Computed values

1. Cs<sub>2</sub>LiWF<sub>6</sub> (Fm-3m): PET-MAD-S 1.6 (machine-learned potential) heat of formation -2.62 eV/atom